Simulation summary

C4H6N2O4 in P-1, at 1 GPa
functional: TASK
remark: doubtful
hole eff. mass (directional harmonic avg.): 3.275 m0

Rb2ZnGeSe4 in P4/nbm, No. 125
functional: r²SCAN
remark: doubtful
hole eff. mass (directional harmonic avg.): 0.755 m0

LuGaH4F2 in I4/mmm
functional: r²SCAN
remark: doubtful
hole eff. mass (directional harmonic avg.): 0.498 m0

ordered CdS0.4Se0.4Te0.2 in P1, No. 1
functional: HSE
hole eff. mass (directional harmonic avg.): 0.332 m0

BaCF in C2/m, No. 12
functional: mBJ
remark: doubtful
hole eff. mass (directional harmonic avg.): 8.236 m0

C5H12Cl2N2Pd in P212121, No. 19, at 4.5 GPa
functional: rVV10
remark: doubtful: two programs disagree under rVV10
hole eff. mass (directional harmonic avg.): 3.986 m0

ordered Ge0.125Si0.875 in P-4m2, No. 115
functional: GGA-PBEsol
hole eff. mass (directional harmonic avg.): 0.205 m0

ordered HgBe2S1.5Se1.5 in P3m1, No. 156
functional: GGA-PBEsol
hole eff. mass (directional harmonic avg.): 0.616 m0

ordered Ga0.6Al0.4As in I-4m2, No. 119, +1.5% uniaxial strain along [100]
functional: TPSS
hole eff. mass (directional harmonic avg.): 0.147 m0
total energy per atom referenced to zero strain: 1.677 meV/atom
uniaxial tensile stress (negative in compression): 1.564 GPa

ordered Al0.5Ga0.5N in P3m1, No. 156, +2.4% uniaxial strain along [0001], other dimensions held
functional: GGA-PBEsol
hole eff. mass (directional harmonic avg.): 0.561 m0
total energy per atom referenced to zero strain: 7.259 meV/atom
uniaxial tensile stress (negative in compression): 8.930 GPa

Na5NpO6 in C2/m, No. 12, +2.25% biaxial strain in the (100) plane
functional: HSE
remark: doubtful
hole eff. mass (directional harmonic avg.): 3.303 m0

Ag2HgSiOTe3 in Cm, No. 8
functional: mBJ
hole eff. mass (directional harmonic avg.): 0.538 m0

Pb2Lu2O5 in P4/mmm, No. 123, on the lattice of Ba2Lu2O5
functional: DFT-LDA
hole eff. mass (directional harmonic avg.): 0.624 m0

ordered HgIn0.5Al0.5Cl2 in Cm, No. 8
functional: LMBJ
hole eff. mass (directional harmonic avg.): 0.181 m0

zincblende beryllium telluride, +1.6% biaxial strain in the (111) plane
functional: LDA+SOC
hole eff. mass (directional harmonic avg.): 0.260 m0

ordered AlP0.25As0.75 in Amm2, No. 38
functional: rSCAN
hole eff. mass (directional harmonic avg.): 0.284 m0

ordered Mg2Sn0.25Si0.75O4 in Pm, No. 6
functional: mTASK
hole eff. mass (directional harmonic avg.): 2.359 m0
median of the energy distribution of optical transitions: 15.25 eV

ordered Ge0.75Si0.25 in C2/m, No. 12, +1% uniaxial strain along [100]
functional: r²SCAN
hole eff. mass (directional harmonic avg.): 0.107 m0

ordered Zr0.5Ti0.5O2 in Pmmm, No. 47, +2.4% uniaxial strain along [010], other dimensions held
functional: r²SCAN
hole eff. mass (directional harmonic avg.): 2.404 m0
total energy per atom referenced to zero strain: 8.510 meV/atom
uniaxial tensile stress (negative in compression): 9.840 GPa

Mg2AuAlTe4 in I-42m, No. 121
functional: vdW-DF-cx
hole eff. mass (directional harmonic avg.): 0.361 m0
G_Hill: 11.98 GPa
Hill Young's modulus E_H: 32.87 GPa
elastic stiffness constant C11: 51.87 GPa
elastic stiffness constant C12: 39.67 GPa

ordered Mg0.25Zn0.75S0.5Te0.25Se0.25 in Pm, No. 6
functional: GGA-PBEsol
hole eff. mass (directional harmonic avg.): 0.307 m0

MgSc2Te4 in Ama2, No. 40
functional: r²SCAN
hole eff. mass (directional harmonic avg.): 1.464 m0
G_Hill: 7.42 GPa
Hill Young's modulus E_H: 19.74 GPa
Hill-averaged Poisson ratio: 0.331
longitudinal wave velocity of the polycrystalline aggregate: 2.718 km s⁻¹

HfZr2Se6 in P-31c, No. 163, +1% biaxial strain in the (0001) plane
functional: HLE17
hole eff. mass (directional harmonic avg.): 0.652 m0

MgWN2 in P63/mmc, -1% biaxial strain in the (0001) plane
functional: mBJ
hole eff. mass (directional harmonic avg.): 0.421 m0